Calculations on Sn_In in Pt3In in C2/m (1-in-8 replacement) with DFT-PBEsol yield a density of states within about 0.4 eV of the Fermi level of 0.642 states/eV per atom. With HSE06+D3(BJ), we obtain for TaZrS4 in P2/m a density of states within about 0.4 eV of the Fermi level of 0.303 states/eV per atom. With DFT (LDA), we obtain for a neutral Se vacancy (site 1 of 4) in TaPt2S2Se4 in P3m1 (36-atom cell) a density of states within about 0.4 eV of the Fermi level of 0.350 states/eV per atom. With r²SCAN+SOC, we obtain for GaAl2N2P in P3m1 a density of states within about 0.4 eV of the Fermi level of 0.038 states/eV per atom.